Computed values

When the strontium magnesium phosphide SrMg2P2 (space group No. 139) is calculated with DFT (LDA), the hole mass (harmonic mean over directions) is 0.486 m_e.
When Br3F (space group No. 36) is calculated with DFT (LDA), the hole mass (harmonic mean over directions) is 3.195 m_e.
We ran hybrid DFT (HSE06) on NaIBr (space group No. 8) (remark: doubtful) and found that its hole mass (harmonic mean over directions) is 0.262 m_e.
We ran hybrid DFT (HSE06) on CdZnGeSe4 (space group I-4) (-4.5% biaxial strain in the (001) plane) (remark: doubtful) and found that its hole mass (harmonic mean over directions) is 0.695 m_e.
When the yttrium scandium oxide Y3ScO6 (space group No. 146) (-0.8% uniaxial deformation along [0001]) is calculated with DFT (r2SCAN) (remark: doubtful), the hole mass (harmonic mean over directions) is 2.578 m_e.
We ran optB86b-vdW on N-Nb2O5 (+3% (100) biaxial strain) and found that its hole mass (harmonic mean over directions) is 8.840 m_e.
When the lithium vanadium oxide Li7VO6 (space group No. 146) is calculated with rVV10, the hole mass (harmonic mean over directions) is 1.077 m_e.
We ran rVV10 on C2N2O2Se (space group No. 62) (at p = 1 GPa) (remark: doubtful) and found that its hole mass (harmonic mean over directions) is 3.605 m_e.
We ran DFT (r2SCAN) on In4SiO8 (space group No. 12) (at p = 12 GPa) (remark: doubtful) and found that its hole mass (harmonic mean over directions) is 3.675 m_e.
We ran DFT (PBEsol) on NaSrHfNbO6 (space group No. 216) (remark: doubtful) and found that its hole mass (harmonic mean over directions) is 1.467 m_e.
When InAl3SbAs3 (space group P3m1) (+2% biaxial strain in the (0001) plane) is calculated with DFT (PBEsol), the hole mass (harmonic mean over directions) is 0.168 m_e, the energy relative to the unstrained cell is 8.216 meV/atom and the mean in-plane stress, positive in tension is 2.505 GPa.
We ran r2SCAN+D3(BJ) on Zr2S3Se (space group Pm) and found that its hole mass (harmonic mean over directions) is 0.745 m_e.